Computed values

Boltzmann equation in r²SCAN predicts that SrCd3O4 (Imm2) has a wave-like tunneling fraction of the lattice thermal conductivity at 300 K from the Boltzmann transport equation with r2SCAN of 7.17 %, a ratio of largest to smallest principal lattice thermal conductivity at 300 K from the phonon Boltzmann equation at the r²SCAN level of 2.44, a minimum principal component of κph(300 K) from the BTE at the r²SCAN level of 3.43 W/m·K, a r2SCAN BTE mode-averaged phonon linewidth normalized by frequency at 300 K of 6.58 % and an average lattice thermal conductivity at 300 K (r2SCAN) of 5.23 W/m·K. Boltzmann equation in r²SCAN gives wurtzite-stannite CdCu2SiS4 a wave-like tunneling fraction of the lattice thermal conductivity at 300 K from the Boltzmann transport equation with r2SCAN of 3.00 %, a ratio of largest to smallest principal lattice thermal conductivity at 300 K from the phonon Boltzmann equation at the r²SCAN level of 1.29, a minimum principal component of κph(300 K) from the BTE at the r²SCAN level of 3.36 W/m·K, a r2SCAN BTE mode-averaged phonon linewidth normalized by frequency at 300 K of 3.00 % and an average lattice thermal conductivity at 300 K (r2SCAN) of 4.01 W/m·K.